Q: What does r²SCAN on r²SCAN+rVV10 geometries give for a Cl atom (bonded to Ta; Cl-Ta 2.26 Å; one of 2 alike) of intact adsorbed TaCl5 on amorphous Al$_{2}$O$_{3}$ surface at a coverage of 7.2 F atoms per nm² (surface concentration Γ = 0.90 nm⁻²) (remark: one small patch, and a learned potential made the glass; the surface is metastable, as it has a lower form; a bond of the surface opens)?
A: The ground-state partial charge on Cl from Bader analysis is -0.45 e, the net Bader charge of the core-ionized chlorine atom, core-hole charge included is 0.14 e, the adsorbate's uptake of Bader electrons in response to core ionisation (overstates the charge transfer) is 0.15 and the difference between the highest and lowest initial-state Cl 2p3/2 shifts of like atoms is 0.15 eV.

Task: estimate the r²SCAN on r²SCAN+rVV10 geometries result for a Cl atom (bonded to Ta, and to 2 Ru of the surface) of intact adsorbed TaCl5 on Ru(0001) surface with a 1/4 ML p(2×2) oxygen adlayer in hcp hollow sites (surface concentration Γ = 0.99 nm⁻²).
Answer: ground-state partial charge on Cl from Bader analysis -0.48 e, net Bader charge of the core-ionized chlorine atom, core-hole charge included -0.02 e and adsorbate's uptake of Bader electrons in response to core ionisation (overstates the charge transfer) 0.66

Task: estimate the r²SCAN on r²SCAN+rVV10 geometries result for a Cl atom (bonded to Si of the surface) of reacted TiCl4 (split into Cl3Ti (on Ni and Si) and Cl (on Si)) on pristine (010) facet of Pnma NiSi (smallest lattice constant b) (surface concentration Γ = 0.89 nm⁻²) (remark: the thin slab distorts; the surface is metastable, as it has a lower form; other products may be lower).
Answer: ground-state partial charge on Cl from Bader analysis -0.75 e, net Bader charge of the core-ionized chlorine atom, core-hole charge included -0.07 e and adsorbate's uptake of Bader electrons in response to core ionisation (overstates the charge transfer) 0.45

Task: estimate the r²SCAN on r²SCAN+rVV10 geometries result for a Cl atom (bonded to Al) of intact adsorbed AlCl3 on hydroxylated monoclinic HfO2(-111), with 2.3 terminal OH and 2.3 bridging OH per nm² (coverage 0.76 per nm²).
Answer: ground-state partial charge on Cl from Bader analysis -0.82 e, net Bader charge of the core-ionized chlorine atom, core-hole charge included 0.02 e and adsorbate's uptake of Bader electrons in response to core ionisation (overstates the charge transfer) 0.15

Q: What does r²SCAN on r²SCAN+rVV10 geometries give for a surface Cl atom (bonded to Al of the adsorbate; 3.0 Å above the adsorbate-free surface's top heavy atom) beside reacted AlMe3 (split into C2H6AlCl (with Cl from the slab, with no bond to the surface) and CH3 (on Si)) on Si(111):Cl with a single Cl on every topmost Si atom (surface concentration Γ = 0.87 nm⁻²) (remark: other products may be lower)?
A: The ground-state partial charge on Cl from Bader analysis is -0.82 e and the net Bader charge of the core-ionized chlorine atom, core-hole charge included is 0.01 e.

Task: estimate the r²SCAN on r²SCAN+rVV10 geometries result for a Cl atom (bonded to 3 Ir of the surface; one of 2 alike) of reacted PCl3 (split into ClP (on Ir) and 2 × Cl (on Ir)) on adsorbate-free Ir(111) (surface concentration Γ = 0.98 nm⁻²) (remark: other products may be lower).
Answer: ground-state partial charge on Cl from Bader analysis -0.36 e, net Bader charge of the core-ionized chlorine atom, core-hole charge included 0.01 e and adsorbate's uptake of Bader electrons in response to core ionisation (overstates the charge transfer) 0.67

Q: What does r²SCAN on r²SCAN+rVV10 geometries give for a Cl atom (bonded to Hf; one of 4 alike) of intact adsorbed HfCl4 on amorphous SiO$_{2}$ surface at a coverage of 4.1 F atoms per nm² (surface concentration Γ = 0.69 nm⁻²) (remark: one small patch, and a learned potential made the glass; the surface is metastable, as it has a lower form)?
A: The ground-state partial charge on Cl from Bader analysis is -0.57 e, the net Bader charge of the core-ionized chlorine atom, core-hole charge included is 0.12 e, the adsorbate's uptake of Bader electrons in response to core ionisation (overstates the charge transfer) is 0.05 and the difference between the highest and lowest initial-state Cl 2p3/2 shifts of like atoms is 0.16 eV.

Q: What does r²SCAN on r²SCAN+rVV10 geometries give for a Cl atom (in Cl3Ta; bonded to Ta) of reacted TaCl5 (split into Cl3Ta (on Mo) and 2 × Cl (on Mo)) on adsorbate-free Mo(110) (surface concentration Γ = 0.89 nm⁻²) (remark: other products may be lower; a charge-transfer final state, so the main line may lie higher)?
A: The net Bader charge of the core-ionized chlorine atom, core-hole charge included is 0.01 e and the adsorbate's uptake of Bader electrons in response to core ionisation (overstates the charge transfer) is 0.87.